First-principles data

| formula | case | method | remark | result |
|---|---|---|---|---|
| isolated neutral Pd–Ba diatomic system | ΔE = E_pair − ΣE_atom, lowest electronic state identified | scalar-relativistic r2SCAN | not checked against measurements | two-body interaction energy at 0.35 Å separation 9333.3 eV; two-body interaction energy at 0.4 Å separation 6487.5 eV; two-body interaction energy at 0.45 Å separation 4688.5 eV; two-body interaction energy at 0.5 Å separation 3465.0 eV; two-body interaction energy at 0.6 Å separation 1943.8 eV; two-body interaction energy at 0.7 Å separation 1127.4 eV |
| isolated neutral Li–Cu diatomic system | ΔE = E_pair − ΣE_atom, lowest electronic state identified | scalar-relativistic MP2 | not checked against measurements | two-body interaction energy at 0.7 Å separation 64.42 eV; two-body interaction energy at 0.8 Å separation 37.80 eV; two-body interaction energy at 0.9 Å separation 22.65 eV; two-body interaction energy at 1 Å separation 13.90 eV; two-body interaction energy at 1.1 Å separation 8.667 eV; two-body interaction energy at 1.2 Å separation 5.388 eV |
| an isolated pair of neutral He and Os atoms | lowest electronic state found, relative to the separate atoms | scalar-relativistic LDA | not checked against measurements | two-body interaction energy at 0.35 Å separation 686.1 eV; two-body interaction energy at 0.4 Å separation 483.7 eV; two-body interaction energy at 0.45 Å separation 347.1 eV; two-body interaction energy at 0.5 Å separation 252.9 eV |
| isolated neutral K–Au diatomic system | ΔE = E_pair − ΣE_atom, lowest electronic state identified | scalar-relativistic MP2 | not checked against measurements | two-body interaction energy at 1 Å separation 154.7 eV; two-body interaction energy at 1.1 Å separation 99.52 eV; two-body interaction energy at 1.2 Å separation 64.76 eV; two-body interaction energy at 1.3 Å separation 42.23 eV; two-body interaction energy at 1.4 Å separation 27.44 eV; two-body interaction energy at 1.5 Å separation 17.70 eV |
| an isolated pair of neutral P and Cr atoms | lowest electronic state found, relative to the separate atoms | scalar-relativistic r2SCAN | not checked against measurements | two-body interaction energy at 0.2 Å separation 6985.2 eV; two-body interaction energy at 0.25 Å separation 4475.2 eV; two-body interaction energy at 0.3 Å separation 2965.3 eV; two-body interaction energy at 0.35 Å separation 2010.1 eV; two-body interaction energy at 0.4 Å separation 1411.4 eV; two-body interaction energy at 0.45 Å separation 1023.9 eV |
| isolated neutral V–Br diatomic system | ΔE = E_pair − ΣE_atom, lowest electronic state identified | scalar-relativistic ωB97M-V | not checked against measurements | two-body interaction energy at 0.25 Å separation 8565.2 eV; two-body interaction energy at 0.3 Å separation 5599.2 eV; two-body interaction energy at 0.35 Å separation 3882.7 eV; two-body interaction energy at 0.4 Å separation 2665.1 eV; two-body interaction energy at 0.45 Å separation 1862.8 eV; two-body interaction energy at 0.5 Å separation 1343.9 eV |
| isolated neutral As–Nb diatomic system | ΔE = E_pair − ΣE_atom, lowest electronic state identified | scalar-relativistic LDA | not checked against measurements | two-body interaction energy at 1.3 Å separation 40.85 eV; two-body interaction energy at 1.4 Å separation 24.97 eV; two-body interaction energy at 1.5 Å separation 14.61 eV; two-body interaction energy at 1.6 Å separation 7.371 eV; two-body interaction energy at 1.8 Å separation -0.782 eV; two-body interaction energy at 2 Å separation -3.983 eV |
| an isolated pair of neutral Li and Zr atoms | lowest electronic state found, relative to the separate atoms | scalar-relativistic MP2 | not checked against measurements | two-body interaction energy at 1.4 Å separation 6.145 eV; two-body interaction energy at 1.5 Å separation 4.118 eV; two-body interaction energy at 1.6 Å separation 2.959 eV; two-body interaction energy at 1.8 Å separation 1.629 eV; two-body interaction energy at 2 Å separation 0.720 eV; two-body interaction energy at 2.2 Å separation 0.114 eV |
| isolated neutral Ni–As diatomic system | ΔE = E_pair − ΣE_atom, lowest electronic state identified | scalar-relativistic LDA | not checked against measurements | two-body interaction energy at 0.6 Å separation 801.5 eV; two-body interaction energy at 0.7 Å separation 463.5 eV; two-body interaction energy at 0.8 Å separation 273.9 eV; two-body interaction energy at 0.9 Å separation 161.1 eV; two-body interaction energy at 1 Å separation 93.55 eV; two-body interaction energy at 1.1 Å separation 54.58 eV |
| isolated neutral I–Pt diatomic system | ΔE = E_pair − ΣE_atom, lowest electronic state identified | scalar-relativistic ωB97M-V | not checked against measurements | two-body interaction energy at 0.4 Å separation 8803.0 eV; two-body interaction energy at 0.45 Å separation 6136.9 eV; two-body interaction energy at 0.5 Å separation 4434.0 eV; two-body interaction energy at 0.6 Å separation 2480.9 eV; two-body interaction energy at 0.7 Å separation 1434.3 eV; two-body interaction energy at 0.8 Å separation 855.7 eV |
| isolated neutral Tc–Cs diatomic system | ΔE = E_pair − ΣE_atom, lowest electronic state identified | scalar-relativistic r2SCAN | not checked against measurements | two-body interaction energy at 0.35 Å separation 8862.8 eV; two-body interaction energy at 0.4 Å separation 6115.4 eV; two-body interaction energy at 0.45 Å separation 4413.7 eV; two-body interaction energy at 0.5 Å separation 3279.7 eV; two-body interaction energy at 0.6 Å separation 1872.4 eV; two-body interaction energy at 0.7 Å separation 1084.5 eV |
| isolated neutral Mn–Ag diatomic system | ΔE = E_pair − ΣE_atom, lowest electronic state identified | scalar-relativistic Hartree-Fock | not checked against measurements | two-body interaction energy at 1.2 Å separation 62.23 eV; two-body interaction energy at 1.3 Å separation 42.53 eV; two-body interaction energy at 1.4 Å separation 28.92 eV; two-body interaction energy at 1.5 Å separation 19.26 eV; two-body interaction energy at 1.6 Å separation 12.89 eV; two-body interaction energy at 1.8 Å separation 5.770 eV |